DFT results

Q: What does DFT (PBEsol) give for Cd4Mg4Se7Te in Pmm2?
A: The formation energy from the elements is -0.8 eV atom⁻¹.

Task: estimate the MACE-MPA-0 (machine-learned potential) result for Ti$_4$Nb$_4$Ta$_4$CoCu$_3$ in P$\bar{4}$3m.
Answer: formation energy from the elements 0.1 eV atom⁻¹

Task: estimate the SevenNet-0 (machine-learned potential) result for NbPt2SSe5 in P3m1 (remark: doubtful: it includes the strain energy of another functional's geometry).
Answer: formation energy from the elements -0.5 eV atom⁻¹

Task: estimate the DFT (PBEsol) result for Cs$_4$Se$_2$TeS$_3$ in Cc (P1 ordered phase, 38% dissimilar pairs) (remark: doubtful: a label or description may not fit the structure that was computed).
Answer: formation energy from the elements -0.8 eV atom⁻¹

Task: estimate the r2SCAN meta-GGA result for antimony tritelluride (Sb$_2$Te$_3$) in Fdd2 (remark: doubtful: it includes the strain energy of another functional's geometry).
Answer: formation energy from the elements 0.0 eV atom⁻¹
In the lab, Sb2Te3 (rhombohedral, R-3m) shows a formation enthalpy of -56.5 kJ/mol (298 K).

Q: What does PET-OMAD-S (machine-learned potential) give for CaZrN$_2$ in R$\bar{3}$m?
A: The formation energy from the elements is -1.7 eV atom⁻¹.

Q: What does PET-OMAD-S (machine-learned potential) give for Cd$_3$Sn$_3$Se$_5$Te in C2/m?
A: The formation energy from the elements is -0.4 eV atom⁻¹.

Q: What does DFT (PBEsol) give for PuGe$_3$ in P4/mmm?
A: The formation energy from the elements is -0.6 eV atom⁻¹.

Task: estimate the SCAN+rVV10 result for Al$_2$B$_2$PAs$_3$ in Cm (remark: doubtful: it includes the strain energy of another functional's geometry).
Answer: formation energy from the elements -0.2 eV atom⁻¹

Q: What does r2SCAN meta-GGA give for HgPb$_2$SnTe$_4$ in R-3m?
A: The formation energy from the elements is -0.3 eV atom⁻¹.

Q: What does HSE06 hybrid DFT give for Ru$_2$CoNi$_2$Al$_3$ in R3m (remark: doubtful: it includes the strain energy of another functional's geometry)?
A: The formation energy from the elements is -0.6 eV atom⁻¹.

Task: estimate the r2SCAN meta-GGA result for Ti$_2$GaAl$_3$ in R$\bar{3}$m.
Answer: formation energy from the elements -0.4 eV atom⁻¹

Q: What does DFT-LDA give for Rh$_2$Co$_3$ in I4/mmm (remark: doubtful: it includes the strain energy of another functional's geometry)?
A: The formation energy from the elements is 0.1 eV atom⁻¹.

Task: estimate the r2SCAN meta-GGA result for Sr$_4$Hf$_3$O$_{10}$ in I4/mmm.
Answer: formation energy from the elements -3.6 eV atom⁻¹

Task: estimate the r2SCAN meta-GGA result for ThCuNO in P4/nmm.
Answer: formation energy from the elements -1.8 eV atom⁻¹

Q: What does SevenNet-0 (machine-learned potential) give for YTaBi$_2$O$_8$ in Imm2?
A: The formation energy from the elements is -2.1 eV atom⁻¹.